Calculated properties

compound & symmetry & theory & result \\
\hline
NaLiBa2Sb2 & Pmmn, #59 & PBE & theoretical lowest direct bandgap 0.57 eV \\
KLiO & Cmce, #64 & HSE06 & theoretical lowest direct bandgap 4.01 eV; crystal density 2.33 g cm⁻³; formation energy with respect to competing phases 7 meV atom⁻¹ \\